GGA-PBEsol predicts that a neutral Hg interstitial in Cs2HgGeCl6 (space group Amm2) (30-atom cell) has a density of states within about 0.4 eV of the Fermi energy of 0.064 states/eV per atom.
r²SCAN+D3(BJ) predicts that a 2D slab of CdI2-type MgI₂ (space group P-3m1) (layer count 2) has a theoretical electronic band gap of 4.20 eV.
HSE06 gives the RbSrCO₃F (11-20) surface (space group P-6m2) (10.5 Å thick film) a theoretical electronic band gap of 5.12 eV.
WC gives a boron dopant on a carbon site (B_C) in Ta₂GaC MAX phase (space group P6₃/mmc) (substituted fraction x = 1/8) a density of states within about 0.4 eV of the Fermi energy of 0.340 states/eV per atom.